Computed values

[WC] Sr₄HfTiNb₂O₁₂ [I4/mmm] (remark: doubtful: the cell and its end members may not have kept one structure): energy of mixing from Sr2TiNbO6 and Sr2HfNbO6 in the P4/mmm structure = -0.567 meV/atom